{"formula": "NH4PbF3", "sg": "R3c, no. 161", "xc": "HSE06 with spin-orbit coupling", "Rashba contribution to the spin texture at the valence band edge (HSE06) [%]": 100}
{"formula": "Li4Tl(CN2)2(NH2)", "sg": "Cmm2, no. 35", "xc": "HSE06 with spin-orbit coupling", "Rashba contribution to the spin texture at the valence band edge (HSE06) [%]": 73}